First-principles data

According to HISS, self-trapped holes (a peroxide at charge +2) in amorphous InGaZnO4 of low density (4.75 g/cm³) (on atoms within a few Å of an O site at the top of the valence band, originally bonded to Zn at 2.00 Å, Zn at 2.07 Å, Zn at 2.18 Å, In at 2.20 Å, Fermi level at the conduction band minimum, against the perfect film) (remark: a learned potential made the glass; not checked against measurements, and a related check on crystals missed; a single hole may be bound too weakly; one site in one model) has an E_form, charge state +1 of 2.49 eV.
At the optB88-vdW//rev-vdW-DF2 level, Mo(321) with adsorbed CH3CHC (remark: the same calculation in rev-vdW-DF2 missed its lab check) shows a formation energy relative to CH4(g) and H2(g) of 1.69 eV.
At the optB88-vdW//rev-vdW-DF2 level, Ru(10-15) with adsorbed CCHCH(O)CHCHC (remark: the same calculation in rev-vdW-DF2 missed its lab check) shows a ΔEf (vs. CH4(g), H2O(g), H2(g)) of 5.60 eV.